According to HSE06, MgSn2F6 (Pnnm) has a calculated E_gap of 4.98 eV.